CuAl2 (I4/mcm), Br migration by the interstitial mechanism by RPBE on rescaled r²SCAN geometries (remark: not checked against measurements; the small cell strains the interstitial, raising its energy; the small cell strains the saddle, raising its energy; the whole cell distorts at a saddle, so it may depend much on the cell's size; one hop wasn't confirmed by a DFT saddle, so a barrier may be higher) → migration energy for three-dimensional diffusion excluding zero-point energy 1.59 eV, E_m for 3D diffusion (incl. r2SCAN ZPE) 1.57 eV
Ta (Im-3m), O migration by the interstitial mechanism by r²SCAN+rVV10 on rescaled r²SCAN geometries (remark: the same calculation in r2SCAN missed its lab check on diffusivities) → migration energy for three-dimensional diffusion excluding zero-point energy 1.08 eV, E_m for 3D diffusion (incl. r2SCAN ZPE) 1.06 eV
cubic Al (Fm-3m), N_i diffusion by r2SCAN meta-GGA (remark: this method missed its lab check on diffusivities) → migration energy for three-dimensional diffusion excluding zero-point energy 1.07 eV, migration energy for three-dimensional diffusion including zero-point energy 1.03 eV
Co (P63/mmc), B migration by the interstitial mechanism, ferromagnetic by PBEsol on rescaled RPBE geometries (remark: the same calculation in RPBE missed its lab check on diffusivities) → migration energy for three-dimensional diffusion excluding zero-point energy 1.32 eV, E_m for 3D diffusion (incl. RPBE ZPE) 1.28 eV
hexagonal VN (P-6m2), H_i diffusion by r²SCAN+rVV10 on rescaled r²SCAN geometries (remark: not checked against measurements) → migration energy for three-dimensional diffusion excluding zero-point energy 1.85 eV, E_m for 3D diffusion (incl. r2SCAN ZPE) 1.87 eV
cubic Ni (Fm-3m), N_i diffusion, ferromagnetic by r²SCAN on rescaled RPBE geometries (remark: the same calculation in RPBE missed its lab check on diffusivities; this functional tends to overestimate metals' moments) → migration energy for three-dimensional diffusion excluding zero-point energy 1.32 eV, E_m for 3D diffusion (incl. RPBE ZPE) 1.30 eV
TiSi2 (Fddd), O migration by the interstitial mechanism by RPBE on rescaled r²SCAN geometries (remark: not checked against measurements; reaching this path from the most stable site may cost more) → migration energy for three-dimensional diffusion excluding zero-point energy 0.47 eV, E_m for 3D diffusion (incl. r2SCAN ZPE) 0.44 eV
orthorhombic Mo2C (Pbcn), H_i diffusion by RPBE on rescaled r²SCAN geometries (remark: not checked against measurements) → migration energy for three-dimensional diffusion excluding zero-point energy 1.01 eV, E_m for 3D diffusion (incl. r2SCAN ZPE) 1.07 eV
IrO2 (P42/mnm), F migration by the interstitial mechanism by RPBE on rescaled r²SCAN geometries (remark: not checked against measurements) → migration energy for three-dimensional diffusion excluding zero-point energy 1.80 eV, E_m for 3D diffusion (incl. r2SCAN ZPE) 1.79 eV
cubic TiN (Fm-3m), H_i diffusion by PBEsol on rescaled r²SCAN geometries (remark: not checked against measurements) → migration energy for three-dimensional diffusion excluding zero-point energy 0.31 eV, E_m for 3D diffusion (incl. r2SCAN ZPE) 0.33 eV
cubic Cu (Fm-3m), S_i diffusion by RPBE on rescaled r²SCAN geometries (remark: not checked against measurements; the small cell strains the saddle, raising its energy) → migration energy for three-dimensional diffusion excluding zero-point energy 0.54 eV, E_m for 3D diffusion (incl. r2SCAN ZPE) 0.52 eV
orthorhombic Ni2Si (Pnma), C_i diffusion by r²SCAN+rVV10 on rescaled r²SCAN geometries (remark: not checked against measurements) → migration energy for three-dimensional diffusion excluding zero-point energy 1.47 eV, E_m for 3D diffusion (incl. r2SCAN ZPE) 1.44 eV
cubic NiAl (Pm-3m), O_i diffusion by RPBE on rescaled r²SCAN geometries (remark: not checked against measurements) → migration energy for three-dimensional diffusion excluding zero-point energy 0.12 eV, E_m for 3D diffusion (incl. r2SCAN ZPE) 0.09 eV
tetragonal Ti2N (P42/mnm), H_i diffusion by r2SCAN meta-GGA (remark: not checked against measurements) → migration energy for three-dimensional diffusion excluding zero-point energy 0.90 eV, migration energy for three-dimensional diffusion including zero-point energy 0.92 eV
ScAl (Pm-3m), F migration by the interstitial mechanism by PBEsol on rescaled r²SCAN geometries (remark: not checked against measurements) → migration energy for three-dimensional diffusion excluding zero-point energy 1.05 eV, E_m for 3D diffusion (incl. r2SCAN ZPE) 1.06 eV
trigonal Ta2C (P-3m1), H_i diffusion by PBEsol on rescaled r²SCAN geometries (remark: not checked against measurements) → migration energy for three-dimensional diffusion excluding zero-point energy 2.80 eV, E_m for 3D diffusion (incl. r2SCAN ZPE) 2.90 eV